Calculated properties

Task: estimate the r2SCAN result for hexagonal Ti3FePd2Al3 (space group P-62m).
Answer: net magnetic moment μ 0.17 Bohr magnetons per atom

Q: What does r2SCAN give for orthorhombic ZrMn6Ga6 (space group Imm2)?
A: The net magnetic moment μ is 0.00 Bohr magnetons per atom.

Q: What does r2SCAN give for cubic Nb6MnRh (space group Pm-3)?
A: The net magnetic moment μ is 0.00 Bohr magnetons per atom.

Q: What does r2SCAN give for rhombohedral Na3Cr3SnSe8 (space group R-3m)?
A: The net magnetic moment μ is 0.60 Bohr magnetons per atom.

Q: What does r2SCAN give for hexagonal Ti5MoGa3 (space group P6_3/mcm)?
A: The net magnetic moment μ is 0.12 Bohr magnetons per atom.

Task: estimate the r2SCAN result for tetragonal GdCu2Sn2 (space group P4/nmm).
Answer: net magnetic moment μ 0.00 Bohr magnetons per atom

Task: estimate the r²SCAN+rVV10 result for monoclinic GdBiBr6 (space group C2).
Answer: net magnetic moment μ 0.88 Bohr magnetons per atom

Task: estimate the r²SCAN+U+rVV10 result for trigonal LiBiMnCl6 (space group P-31c).
Answer: net magnetic moment μ 0.00 Bohr magnetons per atom

Task: estimate the r²SCAN+U+rVV10 result for Cs2AgCrI6 (space group Fm-3m).
Answer: net magnetic moment μ 0.00 Bohr magnetons per atom

Task: estimate the r2SCAN result for orthorhombic CsMnN2 (space group Cmce).
Answer: net magnetic moment μ 0.00 Bohr magnetons per atom

Task: estimate the r2SCAN result for cubic ZrFe4Ni (space group F-43m).
Answer: net magnetic moment μ 1.60 Bohr magnetons per atom

Task: estimate the r²SCAN+U result for Y-type hexaferrite BaZnFe6O11.
Answer: net magnetic moment μ 0.53 Bohr magnetons per atom
When BaZnFe6O11 (R-3m) is measured, the saturation moment per atom is 0.484 μB (Y-type hexaferrite).

Q: What does r2SCAN give for trigonal LiIrTeO6 (space group P-31c)?
A: The net magnetic moment μ is 0.00 Bohr magnetons per atom.

Task: estimate the r²SCAN+U result for monoclinic Na2BaFeV2O8 (space group C2/m).
Answer: net magnetic moment μ 0.29 Bohr magnetons per atom

Task: estimate the r²SCAN+U result for trigonal GdMnSbO6 (space group P312).
Answer: net magnetic moment μ 0.00 Bohr magnetons per atom

Task: estimate the r2SCAN result for tetragonal Mn4Pd3Au8 (space group P4/mmm).
Answer: net magnetic moment μ 1.22 Bohr magnetons per atom